Computed values

LAK on r2SCAN geometries predicts that diamond (Fd-3m) with N on 1.56% of the C sites (2.8×10²¹ cm⁻³) (periodic array of neutral dopants, at the undoped r2SCAN lattice, site symmetry 3m, no spin-orbit coupling) (remark: not checked against measurements) has a theoretical mean energy of the majority-spin N p level in the gap (above the valence band edge) of 2.42 eV, a theoretical bottom of the majority-spin N p level in the gap (above the valence band edge) of 2.21 eV, a theoretical top of the majority-spin N p level in the gap (above the valence band edge) of 2.56 eV, a degree of filling of the majority-spin nitrogen p level in the forbidden gap of 100 % and a share on N of the majority-spin N p level in the gap of 27 %.